Q: What does r2SCAN give for monoclinic (P21/c) ZrO2 with Ca on 3.12% of the cation sites and Ta on 6.25% of the cation sites (stress-free, one quasi-random Zr29Ta2CaO64 cell) (remark: not checked against measurements)?
A: The mean high-frequency relative permittivity is 4.86.

Task: estimate the rev-vdW-DF2 result for AlH(hfac) adsorbed on Al-terminated θ-CuAl2(001) (hfac: hexafluoroacetylacetonate).
Answer: minimum Al-Al bond length between adsorbate and surface 2.66 angstrom, shortest O-Al distance (adsorbate O, surface Al) 1.89 angstrom, shortest C-Al distance (adsorbate C, surface Al) 2.23 angstrom, d(Al–H) in the adsorbate 1.58 angstrom, longest Al–O bond in the adsorbed species 1.88 angstrom and longest O–C bond in the adsorbed species 1.47 angstrom

Q: What does HSE06 (partly with r2SCAN force constants) + T-matrix and Boltzmann transport give for Mo at the Ga position (Mo_Ga) in GaP (gallium(III) phosphide) (charge +1, 2 unpaired electrons, no free-carrier scattering) (remark: the same calculation in r2SCAN missed its lab check on dopants that give free carriers; the defect's scattering is probably a little low; leaves out scattering by the defect's spin or reorientation; from a small supercell, whose images affect the defect strongly)?
A: The defect concentration for a 10% reduction in lattice thermal conductivity at room temperature is 1.1e+19 per cm³ and the defect concentration for a 50% reduction in lattice thermal conductivity at room temperature is 1.5e+20 per cm³.

Task: estimate the HSE06 on r2SCAN geometries result for an O atom (bonded to 1 In, 2 Ga and 1 Zn at 1.88 to 2.28 Å) in amorphous InGaZnO4 (cooled at 270 K/ps) (defect-free, quenched sample 4) (remark: such values missed their lab check; a learned potential made the glass).
Answer: NQCC C_Q for ¹⁷O 5.03 MHz

Task: estimate the r2SCAN-D4//PBE0-D3(BJ) result for the gas-phase reaction TaEt5 + HF → TaEt4F + C2H6 (remark: not checked against measurements; the reactants first form a complex; the barrier from the reactants' complex may be much higher).
Answer: one-step enthalpic barrier at 298 K, measured from the isolated reactants -19.7 kJ mol⁻¹

Q: What does r2SCAN give for charge-compensated Al/Y co-doped polar orthorhombic Hf0.5Zr0.5O2 (Pca2_1) with Al on 6.25% and Y on 6.25% of cation sites and vacancies on 3.12% of O sites (stress-free, one quasi-random Hf14Zr14Al2Y2O62 cell, single domain, axis 1 the long one and 3 along the polarization as counted from fluorite) (remark: not checked against measurements)?
A: The piezoelectric coefficient e33 is -1.53 C m⁻², the piezoelectric coefficient e31 is -0.72 C m⁻², the piezoelectric coefficient e32 is -1.47 C m⁻², the piezoelectric coefficient e15 is -0.24 C m⁻² and the piezoelectric coefficient e24 is 1.15 C m⁻².

Task: estimate the rev-vdW-DF2 on r2SCAN+rVV10 geometries result for the reaction Ta-N + H2O → Ta-OH + H-N of one molecule with one Ta-N bond in Ta3N5 (amorphous) (at one 1.93 Å bond picked for a low transition state and for a low product, with the attacked Ta bonded to 6 N, and the leaving N to 2 Ta at an angle of 145° to the bond) (remark: barely checked against measurements; a learned potential made the glass; other bonds change too; probably about 0.2 eV too low, to judge by coupled cluster on molecules; the search is unsure in glasses with a metal; next to no barrier is left with zero-point energy; the attacked bond doesn't fully break).
Answer: activation energy relative to the molecule's lowest-energy state next to the bond 0.05 eV

Task: estimate the rev-vdW-DF2 result for monolayer MoS2 with an adsorbed Pd_2 cluster (lowest form found, unreacted with the surface) (remark: the same calculation in r2SCAN+rVV10 missed its lab check).
Answer: Eb = [n E_adatom/slab − E_cluster/slab − (n − 1) E_slab]/n 0.06 eV, energy cost of splitting off one atom as an isolated adatom 0.13 eV, energy per metal atom referenced to the bulk phase of the metal 1.62 eV and cluster binding energy per atom with respect to atoms in vacuum (> 0 if bound) 2.40 eV

Q: What does r2SCAN+rVV10 give for the etch step (*N)2(*NH)SiF + HF(g) + H2O(g) → (*N)2SiF2···*NH2 + H2O(g) (HF adding across the Si-N back bond (to *NH), with H2O as the proton's relay) on (0001)-oriented β-Si3N4 capped with F and NH at respective areal densities of 6.0 and 6.0 per nm² (1.50 nm² cell) (remark: charges from the smooth valence density)?
A: The AIM atomic charge of the reacting Si at the TS geometry is 3.18 e, the AIM atomic charge of the reacting N at the TS geometry is -1.90 e, the AIM atomic charge of the reacting F at the TS geometry is -0.85 e and the AIM atomic charge of the reacting O at the TS geometry is -1.29 e.

Q: What does ωB97M-V/SMD//B3LYP-D4 give for the reaction Si(SiH3)2(OH)-SiH3 + NH3 (Si-Si cleavage, aqueous, Si cluster model) (3 further explicit waters, etchant at 1 mol/L, direct path with no adduct) (remark: this method missed its lab check)?
A: The ΔE_elec of the reactant complex vs. separated reactants is -40.2 kJ mol⁻¹, the electronic energy of the first transition state relative to the separated reactants (Si-N forms and Si-Si breaks) is 46.0 kJ/mol, the ΔEel(INT, bond cleaved, new group on the central atom) vs. separated reactants is 43.5 kJ mol⁻¹, the TS2 electronic energy (H transfer, vs. free reactants) is 53.7 kJ mol⁻¹ and the electronic energy of the product complex relative to the isolated reactants is -98.0 kJ mol⁻¹.

Q: What does r2SCAN-D4//ωB97X-D3(BJ) give for gaseous nPrSH (name: 1-propanethiol) (remark: not checked against measurements; the ion is at best metastable)?
A: The AEA (anion consists of loosely bound fragments) is -0.43 eV and the VDE of the anion (dissociated into weakly bound fragments) is 2.29 eV.

Task: estimate the ωB97M-V/SMD//B3LYP-D4 result for the aqueous cleavage of the Si-O bond of Si(OSiH3)2(CH3)-OSiH3 (a cluster model of a low-k organosilicate) by water (helped by ethylenediamine) (3 further explicit waters, etchant at 1 mol/L, associative path) (remark: this method missed its lab check).
Answer: ΔG‡ at 25 °C (maximum rise in G from the reactants or any prior minimum) 62.8 kJ mol⁻¹, log10 of the reaction rate per bond in 1/s from the Eyring equation at 25 °C with 1 M etchant 1.8 and Eyring log(k2/M⁻¹ s⁻¹) per bond at 25 °C and infinite dilution 1.8

Task: estimate the B3LYP-D4/C-PCM result for the fifth transition state in the aqueous cleavage of the Si-N bond of Si(NH2)2(OH)-NHSiH3 (a cluster model of silicon nitride) by water (3 further explicit waters, in pure water, associative path; at this point: Si-N breaks).
Answer: Si–N distance to the leaving group 2.368 angstrom and magnitude of the imaginary frequency ν‡ 123 1/cm

Q: What does rev-vdW-DF2//PBE0-D3(BJ) give for the gas-phase reaction AlCpI2 → AlI2 + Cp (remark: not checked against measurements)?
A: The reaction enthalpy ΔrH at T = 298 K is 289.3 kJ mol⁻¹.

Q: What does LAK on r2SCAN geometries give for a Ga atom (bonded to 4 O; 3.74 Å from the defect) (the higher in coupling of 2 such) at an O vacancy (charge 0; the missing O was bonded to 3 Ga; nearest metals Ga at 1.4 Å, Ga at 1.7 Å, Ga at 2.1 Å, Ga at 3.5 Å and Ga at 3.5 Å) in amorphous In-Ga-Zn oxide (In:Ga:Zn = 1:3:2) (remark: such values missed their lab check; a learned potential made the glass)?
A: The ⁷¹Ga NMR quadrupolar coupling parameter C_Q is 15.1 MHz.

Task: estimate the r2SCAN+rVV10 result for a w-ZnO(0001) capacitor (Pt(111) electrodes, shorted, V = 0) (8 cation planes thick, fcc Pt strained to fit the film, abrupt single-domain model) (remark: not checked against measurements).
Answer: εzz at the film center (relative to bulk at the same in-plane lattice) 0.2 % and average out-of-plane polar off-centering of cations relative to anions in the bulk 0.63 angstrom

Task: estimate the optB88-vdW//r2SCAN+rVV10 result for the reaction [C5H9O2]* + MoO2Cl2 → Cl* + [C5H9O2]MoO2Cl at a full inhibitor layer of pivalic acid (bound by tBuCOOH + OH* → C5H9O2* + H2O; 2.8 per nm²) on amorphous SiO2 with 4.1 OH per nm² (1.45 nm² cell) (remark: not checked against measurements; one patch of a glass that a learned potential made; the slab has a lower form).
Answer: transition-state level, with the zero of energy at the separated reactants 1.07 eV, transition-state energy relative to the adsorbed state 1.80 eV and energy of the separated products relative to the separated reactants 1.61 eV

Q: What does optB88-vdW//rev-vdW-DF2 give for the reaction RuH2(PF3)* → RuH(PF3)* + H* on Ru(0001) (remark: this method puts whole depositions too far uphill; a bond is so stretched that an adsorbate may be little more than its pieces; a ligand is bound by another atom than usual)?
A: The reaction energy with each species adsorbed separately is -0.54 eV.

Q: What does HSE06 (partly with r2SCAN force constants) + T-matrix and Boltzmann transport give for Sb on B's site in zinc-blende BP (space group F-43m) (neutral, 1e20 defects/cm³) (remark: the same calculation in r2SCAN missed its lab check; rough, as its electronic state depends on the k-points)?
A: The κL reduction at room temperature is 75 % and the defect contribution to the thermal resistivity at room temperature is 5.6 m K/kW.

Q: What does r2SCAN+rVV10 give for the etch step *HfF5 + *O + HF(g) + H2O(g) → *HfF5-F + *O-H + H2O(g) (HF splitting its H-F bond over HfF5 and O, with H2O as the proton's relay) on fluorine-terminated m-HfO2(-111) with a F surface density of 18.3 nm⁻² (1.31 nm² cell) (remark: not checked against measurements; a barrierless path may exist; a higher saddle may lie on the way; other bonds change too; the product isn't quite the equation's; the saddle covers only a later part of the step; the saddle covers only part of the step; the saddle may be that of another motion; the surface is metastable, as it has a lower form)?
A: The reverse activation barrier relative to the adsorbed products is 0.03 eV.

Task: estimate the PBE0-D3(BJ)/SMD//B3LYP-D4 result for F⁻-induced cleavage of the Si–O bond in a SiF3-OGe(OH)3 cluster representing the oxide of SiGe in water (3 further explicit waters, etchant at 1 mol/L, associative path) (remark: this method missed its lab check).
Answer: free energy of the Si–O bond-breaking transition state TS4 relative to the isolated reactants at 25 °C -3.9 kJ mol⁻¹ and relative free energy of the product complex (PC) at 25 °C, with the sum of the isolated reactants set to zero -27.9 kJ mol⁻¹

Task: estimate the CCSD(T)//ωB97X-D3(BJ) result for gaseous SiCl(NH2) (name: amidochlorosilicon) (remark: not checked against measurements).
Answer: first vertical ionization energy 9.55 eV, adiabatic ionization potential 9.01 eV, adiabatic EA 0.16 eV and first VDE of the corresponding monoanion 1.09 eV

Q: What does optB88-vdW//r2SCAN+rVV10 give for the reaction N-H* + HfCp2Me2 → N-Hf(C5H5)Me2* + CpH (HfCp2Me2 = bis(cyclopentadienyl)dimethylhafnium) on AlN(0001), with NH2 on three in four of the top Al atoms and NH3 on the rest (1.00 nm² cell) (remark: r2SCAN+rVV10 missed its lab check on barriers; crowded by its periodic images; the polar slab has an unscreened field)?
A: The transition-state energy relative to the adsorbed state is 2.45 eV and the transition-state level, with the zero of energy at the separated reactants is 1.63 eV.

Task: estimate the PBEsol ΔSCF on r2SCAN+rVV10 geometries result for a C atom (bonded to 3 H and C) of intact adsorbed BuSH on Ir(111)-(2×2)-O (θ = 1/4, fcc sites) (coverage 0.98 per nm²) (remark: its lab check passed, but had no case like this).
Answer: binding energy of the C 1s photoemission line (zero at the Fermi level, calibrated using one measured line) 284.08 eV